Calculated properties

r²SCAN run on SrTiF6 (space group R-3m) (remark: without LO-TO splitting) finished: highest phonon wavenumber at q = 0 (without LO–TO splitting) = 633 1/cm